First-principles data

LaCe₂O₄Br [P2/m] was studied in r2SCAN+U, where its N_v at 300 K equals 9e+20 cm⁻³, its separation of the two highest valence bands in the VBM spin channel equals 0.01 eV and its absolute energy difference between the majority- and minority-spin VBMs equals 2.61 eV. Within r2SCAN+rVV10, Rb₂NiFeS₄ [Fddd] is found to have a N_v at 300 K of 6.2e+19 cm⁻³, a separation of the two highest valence bands in the VBM spin channel of 0.00 eV and an absolute energy difference between the majority- and minority-spin VBMs of 0.50 eV. Sr₂NpVO₆ [P2₁/c] was studied in r2SCAN, where its N_v at 300 K equals 5.8e+19 cm⁻³, its separation of the two highest valence bands in the VBM spin channel equals 0.00 eV and its absolute energy difference between the majority- and minority-spin VBMs equals 2.69 eV. Within r2SCAN+U+rVV10, CsHoMnCl₆ [P312] is found to have a N_v at 300 K of 7.5e+20 cm⁻³, a separation of the two highest valence bands in the VBM spin channel of 0.00 eV and an absolute energy difference between the majority- and minority-spin VBMs of 1.05 eV. K₄SrPu₃O₁₂ [Im3̄m] was studied in r2SCAN, where its N_v at 300 K equals 3.6e+19 cm⁻³, its separation of the two highest valence bands in the VBM spin channel equals 0.26 eV and its absolute energy difference between the majority- and minority-spin VBMs equals 1.29 eV. K₃EuGe₃O₈(OH)₂ [Pnma] was studied in r2SCAN, where its N_v at 300 K equals 6.6e+20 cm⁻³, its separation of the two highest valence bands in the VBM spin channel equals 0.00 eV and its absolute energy difference between the majority- and minority-spin VBMs equals 0.87 eV. Within r2SCAN+U, Fe₂CrO₄ [P4₁] is found to have a N_v at 300 K of 2e+21 cm⁻³, a separation of the two highest valence bands in the VBM spin channel of 0.00 eV and an absolute energy difference between the majority- and minority-spin VBMs of 0.70 eV. Na₄Pa₃NpN₈ [R3̄m] was studied in r2SCAN, where its N_v at 300 K equals 1.1e+20 cm⁻³, its separation of the two highest valence bands in the VBM spin channel equals 0.27 eV and its absolute energy difference between the majority- and minority-spin VBMs equals 0.81 eV. KLiPuS₃ [Cmcm] was studied in r2SCAN, where its N_v at 300 K equals 1.3e+20 cm⁻³, its separation of the two highest valence bands in the VBM spin channel equals 0.00 eV and its absolute energy difference between the majority- and minority-spin VBMs equals 0.67 eV. PbMgFe₂O₆ [R3] was studied in r2SCAN+U, where its N_v at 300 K equals 1.9e+20 cm⁻³, its separation of the two highest valence bands in the VBM spin channel equals 0.00 eV and its absolute energy difference between the majority- and minority-spin VBMs equals 0.01 eV. Within r2SCAN, Sm₂US₅ [Pnma] is found to have a N_v at 300 K of 9.7e+19 cm⁻³, a separation of the two highest valence bands in the VBM spin channel of 0.00 eV and an absolute energy difference between the majority- and minority-spin VBMs of 1.12 eV. Li₄CrVO₆ [C2] was studied in r2SCAN+U, where its N_v at 300 K equals 4.3e+20 cm⁻³, its separation of the two highest valence bands in the VBM spin channel equals 0.08 eV and its absolute energy difference between the majority- and minority-spin VBMs equals 1.28 eV. K₂UPu₂Se₆ [C2/m] was studied in r2SCAN+rVV10, where its N_v at 300 K equals 8.9e+19 cm⁻³, its separation of the two highest valence bands in the VBM spin channel equals 0.21 eV and its absolute energy difference between the majority- and minority-spin VBMs equals 1.55 eV. Within r2SCAN+U, Ba₂NiTcO₆ [R3̄m] is found to have a N_v at 300 K of 8e+20 cm⁻³, a separation of the two highest valence bands in the VBM spin channel of 0.09 eV and an absolute energy difference between the majority- and minority-spin VBMs of 1.50 eV. Tl₂Mn₃F₈ [C2/m] was studied in r2SCAN+U, where its N_v at 300 K equals 3.3e+20 cm⁻³, its separation of the two highest valence bands in the VBM spin channel equals 0.12 eV and its absolute energy difference between the majority- and minority-spin VBMs equals 1.63 eV. Zn₃MnCr₈Se₁₆ [R3m] was studied in r2SCAN, where its N_v at 300 K equals 1.4e+20 cm⁻³, its separation of the two highest valence bands in the VBM spin channel equals 0.00 eV and its absolute energy difference between the majority- and minority-spin VBMs equals 0.34 eV. Within r2SCAN+U, Ba₄MnSn₃O₁₂ [Im3̄m] is found to have a N_v at 300 K of 1.6e+20 cm⁻³, a separation of the two highest valence bands in the VBM spin channel of 0.00 eV and an absolute energy difference between the majority- and minority-spin VBMs of 0.08 eV. Within r2SCAN+U, Co₂MnPaO₆ [P1] is found to have a N_v at 300 K of 3.7e+19 cm⁻³, a separation of the two highest valence bands in the VBM spin channel of 0.49 eV and an absolute energy difference between the majority- and minority-spin VBMs of 0.36 eV. C₈H₁₂CoN₂O₄S [Pmc2₁] was studied in r2SCAN+rVV10, where its N_v at 300 K equals 2.9e+20 cm⁻³, its separation of the two highest valence bands in the VBM spin channel equals 0.03 eV and its absolute energy difference between the majority- and minority-spin VBMs equals 0.61 eV. AlMo₄Se₈ [F4̄3m] was studied in r2SCAN, where its N_v at 300 K equals 2e+20 cm⁻³, its separation of the two highest valence bands in the VBM spin channel equals 0.12 eV and its absolute energy difference between the majority- and minority-spin VBMs equals 0.14 eV. Within r2SCAN+rVV10, Na₃Sr₂EuBiAs₂ [Amm2] is found to have a N_v at 300 K of 2.9e+20 cm⁻³, a separation of the two highest valence bands in the VBM spin channel of 0.00 eV and an absolute energy difference between the majority- and minority-spin VBMs of 0.78 eV. Within r2SCAN, Fr₂RbRuF₆ [Fm3̄m] is found to have a N_v at 300 K of 3.2e+21 cm⁻³, a separation of the two highest valence bands in the VBM spin channel of 0.00 eV and an absolute energy difference between the majority- and minority-spin VBMs of 0.38 eV. K3FeV2O8 [P-3m1] was studied in r2SCAN+U, where its N_v at 300 K equals 3.1e+20 cm⁻³, its separation of the two highest valence bands in the VBM spin channel equals 0.00 eV and its absolute energy difference between the majority- and minority-spin VBMs equals 0.09 eV. C₂₂H₂₄N₄NiO₈ [P1̄] was studied in r2SCAN+rVV10, where its N_v at 300 K equals 8.4e+19 cm⁻³, its separation of the two highest valence bands in the VBM spin channel equals 0.29 eV and its absolute energy difference between the majority- and minority-spin VBMs equals 0.12 eV. Rb3PaU3Te8 [R-3m] was studied in r2SCAN+rVV10, where its N_v at 300 K equals 4.3e+19 cm⁻³, its separation of the two highest valence bands in the VBM spin channel equals 0.11 eV and its absolute energy difference between the majority- and minority-spin VBMs equals 0.23 eV. Within r2SCAN+rVV10, CsAuNpS₃ [Cmcm] is found to have a N_v at 300 K of 5.2e+19 cm⁻³, a separation of the two highest valence bands in the VBM spin channel of 0.04 eV and an absolute energy difference between the majority- and minority-spin VBMs of 0.27 eV. VMoO5 [P1] was studied in r2SCAN+U+rVV10, where its N_v at 300 K equals 7.2e+20 cm⁻³, its separation of the two highest valence bands in the VBM spin channel equals 0.08 eV and its absolute energy difference between the majority- and minority-spin VBMs equals 1.58 eV. Within r2SCAN+U, NaMg₂VF₈ [Cmmm] is found to have a N_v at 300 K of 1.4e+21 cm⁻³, a separation of the two highest valence bands in the VBM spin channel of 0.00 eV and an absolute energy difference between the majority- and minority-spin VBMs of 2.68 eV. Ce₂Ti₂O₇ pyrochlore was studied in r2SCAN+U, where its N_v at 300 K equals 1.2e+21 cm⁻³, its separation of the two highest valence bands in the VBM spin channel equals 0.00 eV and its absolute energy difference between the majority- and minority-spin VBMs equals 2.67 eV. Within r2SCAN+U, Ti3O5F [P-1] is found to have a N_v at 300 K of 1.9e+20 cm⁻³, a separation of the two highest valence bands in the VBM spin channel of 0.27 eV and an absolute energy difference between the majority- and minority-spin VBMs of 2.22 eV. Within r2SCAN, Tl₂AlPu₃O₁₂ [C2/m] is found to have a N_v at 300 K of 1.6e+21 cm⁻³, a separation of the two highest valence bands in the VBM spin channel of 0.01 eV and an absolute energy difference between the majority- and minority-spin VBMs of 0.46 eV. Au₂F₅ [P1̄] was studied in r2SCAN, where its N_v at 300 K equals 6.5e+19 cm⁻³, its separation of the two highest valence bands in the VBM spin channel equals 0.15 eV and its absolute energy difference between the majority- and minority-spin VBMs equals 0.07 eV.